Computed values

When a dilute Al solute in B19 MoIr [Pmma] is calculated with r2SCAN meta-GGA, the heat of solution of Al is -0.60 eV, the heat of solution of Al at saturation is 0.79 eV and the change of volume by one atom of Al is 0.7 Å³.
We ran r2SCAN meta-GGA on a dilute Al solute in Hf3BN2 [Immm] and found that its heat of solution of Al is 2.40 eV, its heat of solution of Al at saturation is 3.12 eV and its change of volume by one atom of Al is -3.2 Å³.
We ran r2SCAN meta-GGA on a dilute Al solute in Ni7PdSi8 [P-1] and found that its heat of solution of Al is -0.46 eV, its heat of solution of Al at saturation is 0.40 eV and its change of volume by one atom of Al is 1.1 Å³.
When a dilute Al solute in Hf4C3N [R-3m] is calculated with r2SCAN meta-GGA, the heat of solution of Al is 0.64 eV, the heat of solution of Al at saturation is 2.02 eV and the change of volume by one atom of Al is -3.7 Å³.
When a dilute Al solute in CaF2-type CoSi2 is calculated with r2SCAN meta-GGA, the heat of solution of Al is -0.04 eV, the heat of solution of Al at saturation is 0.30 eV, the change of volume by one atom of Al is 3.1 Å³ and the binding energy of Al with a vacancy is 0.21 eV.
We ran r2SCAN meta-GGA on a dilute Al solute in Zr3Ru4Ga [P4/mmm] and found that its heat of solution of Al is -1.63 eV, its heat of solution of Al at saturation is -0.09 eV and its change of volume by one atom of Al is -8.4 Å³.
When a dilute Al solute in zeta-Fe2N-type V2C is calculated with DFT-LDA, the heat of solution of Al is 1.05 eV, the heat of solution of Al at saturation is 1.83 eV and the change of volume by one atom of Al is 0.9 Å³.
When a dilute Al solute in NiPdSi2 [P21/m] is calculated with r2SCAN meta-GGA, the heat of solution of Al is -0.53 eV, the heat of solution of Al at saturation is 0.34 eV and the change of volume by one atom of Al is 1.2 Å³.
When a dilute Al solute in Ta5Au [Cmmm] is calculated with r2SCAN meta-GGA, the heat of solution of Al is -0.97 eV, the heat of solution of Al at saturation is -0.11 eV and the change of volume by one atom of Al is -2.7 Å³.
We ran r2SCAN meta-GGA on a dilute Al solute in Co3Ir [Pm-3m] and found that its heat of solution of Al is -1.39 eV, its heat of solution of Al at saturation is 0.69 eV and its change of volume by one atom of Al is 1.6 Å³.